BaAg2SiS2Te2 (C2), (100) surface, 17.8 Å film by r2SCAN (remark: doubtful: the cells may differ in a second way, such as a distortion that only some of them made, so their differences needn't come from the stated change) => γ_surf 0.22 J/m²